According to r2SCAN meta-GGA, Ca3Hf2S7 (I4/mmm) has a theoretical energy gap of 0.60 eV. At the LAK level, V5Ru4Ni (P4/mmm) shows a theoretical energy gap of 0.00 eV.